DFT results

| compound | symmetry | system | functional | remark | net spin moment of the cell [μB] | largest spin moment on one atom [μB] |
|---|---|---|---|---|---|---|
| stannite Cu2HgGeS4 | - | tantalum atom occupying a germanium lattice site, 1 in 4 | HLE17 | doubtful | 0.185 | 0.140 |
| Mg11MnB4N12 | Amm2 | far pair | PBEsol | - | 10 | 3.667 |
| wurtzite BeO | - | antimony atom occupying a beryllium lattice site, 1 in 24 | LAK | - | 1 | 0.302 |
| Ag2WSe4 | - | Nb substituting for W in a sheet, 1 in 4 | r2SCAN+rVV10 | doubtful | 0.500 | 0.051 |